At the DFT-PBEsol level, a 2D sheet of Si2Ge2H (with Cl for the outermost H) shows an EA of 5.33 eV.

At the DFT (LDA) level, ordered Mg0.5Zn0.5H2O2 (P2/m, #10) shows an atomic volume of 7.3 Å³/atom.

According to DFT-PBE, a neutral Ga interstitial in AlGaF6 (R-3) (32-atom cell) (remark: doubtful) has a total magnetic moment per cell of 0.393 μB and a maximum spin magnetic moment on a single atom of 0.045 μB.

At the DFT-PBEsol level, a neutral Cu interstitial in diamond-cubic Ge (Fd-3m) (32-atom cell) shows a maximum host-atom displacement of 0.061 Å.

At the DFT-PBE level, Sn3Ag4In5 (Cm) shows an atomic volume of 23.9 Å³/atom.

At the DFT-PBEsol level, ordered W0.2Mo0.8C(010) (Amm2, #38) (14.5 Å film) shows a density of states N(E) averaged over approximately EF ± 0.2 eV of 0.358 states/eV per atom.

According to rev-vdW-DF2, a 2D sheet of MoTeSe (C2/m, #12) (1 layer) has a calculated Eg^dir of 1.309 eV.

According to DFT-PBE, HfNbO4 (I41/amd, #141) has a lattice parameter a of 5.036 Å, a c of 10.12 Å, a calculated density of 8.680 g/cm^3, a mean NN distance of 2.176 Å and a mean interatomic distance between niobium and its 8 nearest neighbouring atoms of 2.171 Å.

At the optB88-vdW level, the point defect Ir_{In}[0] (11-fold site) in LaIrIn5 (P4/mmm, #123) (28-atom cell, from the pure elements) shows an energy of formation of 1.53 eV.

At the HSE06@PBE level, the (10-10) surface of 4H-SiC (P63mc) (10.7 Å film, hydrogen-capped) shows an ionisation energy of 5.60 eV.

At the HSE06@PBE level, Cd5ZnSe3Te3 (Cm) shows a calculated maximum gap around the Fermi energy of 1.144 eV and a calculated gap between the highest occupied and lowest unoccupied levels of 1.144 eV.

According to DFT (r2SCAN), Na4SiGeS5O (Cm, #8) (remark: doubtful: it includes the strain energy of another functional's geometry) has a ΔH_mix relative to Na4SiGeO6 (Cm) and Na4SiGeS6 (Cm) of -12.02 meV atom⁻¹.